Formula  Space group  Functional  Result
Co5Ga  C2/m  DFT-r2SCAN  mean distance from Co to its 12 nearest neighbours 2.516 Å
RuCo₂Rh₆  Immm, No. 71  DFT-PBEsol  mean distance from Co to its 12 nearest neighbours 2.621 Å
Ti₂Co₃Ir  Pmn2₁, No. 31  DFT-PBEsol  mean distance from Co to its 12 nearest neighbours 2.579 Å
Mo₈Co₃Ir₅  Fmm2, No. 42  DFT-r2SCAN  mean distance from Co to its 12 nearest neighbours 2.700 Å
MnCo₂Pd₃Ni₉  Cm, No. 8  DFT-PBEsol  mean distance from Co to its 12 nearest neighbours 2.499 Å; mean distance from Mn to its 12 nearest neighbours 2.503 Å